First-principles data

At the r²SCAN level, V$_{5}$Fe$_{4}$Ru in #123 shows a mean Bader charge (V) of 0.86 e, a mean Bader charge (Fe) of -0.77 e and a mean Bader charge (Ru) of -1.20 e.
According to r²SCAN, Na$_{3}$Mg$_{2}$SbO$_{6}$ in #12 has a mean Bader charge (Na) of 0.86 e, a mean Bader charge (Mg) of 1.75 e, a mean Bader charge (Sb) of 2.96 e and a mean Bader charge (O) of -1.51 e.
At the r²SCAN level, Ca$_{2}$IrZn$_{3}$ in #194 shows a mean Bader charge (Ca) of 1.32 e, a mean Bader charge (Ir) of -1.69 e and a mean Bader charge (Zn) of -0.31 e.
According to r²SCAN, MgRhGa in #107 has a mean Bader charge (Mg) of 1.59 e, a mean Bader charge (Rh) of -1.43 e and a mean Bader charge (Ga) of -0.16 e.
According to r²SCAN, YPdPtAl in #187 has a mean Bader charge (Y) of 1.80 e, a mean Bader charge (Pd) of -1.35 e, a mean Bader charge (Pt) of -2.16 e and a mean Bader charge (Al) of 1.71 e.
At the r²SCAN level, La$_{6}$Cu$_{2}$Al in #71 shows a mean Bader charge (La) of 0.76 e, a mean Bader charge (Cu) of -1.39 e and a mean Bader charge (Al) of -1.75 e.
At the r²SCAN level, Li4Sr3P4 in Immm shows a mean Bader charge (Li) of 0.86 e, a mean Bader charge (Sr) of 1.39 e and a mean Bader charge (P) of -1.90 e.
According to r²SCAN+rVV10, Mg2GeI6 in P-31m has a mean Bader charge (Mg) of 1.68 e, a mean Bader charge (Ge) of 0.76 e and a mean Bader charge (I) of -0.68 e.